Simulation summary

α-cristobalite SiO₂(101) surface with 4.9 single silanol groups per nm², C atom (in C9H17HfN2O3; bonded to H and 2 C; C-C 1.34 to 1.48 Å) of the adsorbed product of the step O-Hf(C5H5)(NMe2)2* + O3 → O-Hf(NMe2)2(C5H5O3)* (earlier: HfCp(NMe2)3 binds at O-H and loses NMe2 as HNMe2), adsorbed at an areal density of 0.61/nm² by HSE06 ΔSCF on r2SCAN+rVV10 geometries (remark: not checked against measurements; the product may have lower forms) -> C 1s core-level shift with respect to C bound to H, 2 C and Hf in gas-phase CpHf(NMe2)3 0.14 eV
uncovered (0001) face of ruthenium, C atom (in C5H7CuO2; bonded to O and 2 C; one of 2 alike) of the adsorbed product of the step Cu(acac)2 → Cu(acac)* + acac*, adsorbed at an areal density of 0.99/nm² by RPBE ΔSCF on r2SCAN+rVV10 geometries (remark: not checked against measurements; the product may have lower forms) -> C 1s binding energy shift relative to C bonded to 4 H in gas-phase CH₄, with the work function of the adsorbate-free surface added -0.36 eV